Within PBEsol ΔSCF on r2SCAN+rVV10 geometries, a surface Ga atom (bonded to 4 O, and to N of the adsorbate; 2.3 Å below the adsorbate-free surface's top heavy atom) beside intact adsorbed aniline on amorphous InGaZnO4 surface with OH at an areal density of 6.9 nm⁻² (adsorbed at an areal density of 0.86/nm²) (remark: its lab check passed, but had no case like this; one small patch, and a learned potential made the glass; the surface is metastable, as it has a lower form) is found to have a ΔEB(Ga 2p3/2) relative to the substrate line of 0.46 eV.